3C-SiC (F-43m), Sn on C's site, neutral, 1e20 defects/cm³
functional: HSE06 (partly with r²SCAN force constants) + T-matrix and Boltzmann transport
remark: the same calculation in r2SCAN missed its lab check; may not be converged in the phonon mesh
κ_lat at room temperature with the defects modeled as pure mass disorder: 199 W/mK
LTC at room temperature with the defect modelled solely by changes in interatomic force constants: 307 W/mK